compound & symmetry & method & result \\
\hline
GaAu$_2$Se$_3$ & Cc & LDA & density of states within about 0.4 eV of the Fermi level 0.405 states/eV per atom \\
AlGaPd$_2$Sr & I-4m2 & LDA & density of states within about 0.2 eV of the Fermi level 0.493 states/eV per atom \\